First-principles data

Task: estimate the PBEsol on HSE06 geometries result for Zr at the Al position neighboring S at the N position in w-AlN (charge 0, spin 1, about C3v symmetry, nucleus: Al with 4 N at 1.87 to 1.96 Å, 2.76 Å from the atom with the most spin, mean of 3 alike) (remark: the isotropic part lacks core polarization).
Answer: isotropic ²⁷Al hyperfine coupling a 5.30 MHz and axial ²⁷Al hyperfine coupling b (A∥ = a + 2b) 0.69 MHz

Task: estimate the PBEsol on HSE06 geometries result for Pt at the Al position in alpha-Al₂O₃ (charge -1, spin 1, about C3 symmetry, nucleus: Al with 6 O at 1.81 to 1.99 Å, 3.59 Å from the atom with the most spin, mean of 3 alike) (remark: the isotropic part lacks core polarization).
Answer: isotropic ²⁷Al hyperfine coupling a 2.50 MHz and axial ²⁷Al hyperfine coupling b (A∥ = a + 2b) 0.52 MHz